formula & symmetry & case & theory & remark & result \\
\hline
quartz (SiO$_{2}$) & P3$_{2}$21, #154 & K in an interstitial position ($\mathrm{K_{i}}$), charge 0, spin 1/2, about C1 symmetry, nucleus: K with 7 O at 2.40 to 2.76 Å, part of the defect, 2.93 Å from the atom with the most spin & hybrid DFT (HSE06) & this charge is never the stable one & quadrupole coupling constant C$_{Q}$ of ³⁹K -5.16 MHz; η$_{Q}$ 0.17; net spin within the atom's Voronoi cell 0.002 electrons \\
β-Ga$_{2}$O$_{3}$ & - & K substituting for Ga ($\mathrm{K_{Ga}}$), charge +1, spin 3/2, on the Ga site with 4 O at a mean 1.84 Å, about C1 symmetry, nucleus: K with 6 O at 2.22 to 3.22 Å, part of the defect, 2.22 Å from the atom with the most spin & hybrid DFT (HSE06) & a lower, rearranged state exists; the sign means little, as η is near 1 & quadrupole coupling constant C$_{Q}$ of ³⁹K -4.46 MHz; η$_{Q}$ 0.96 \\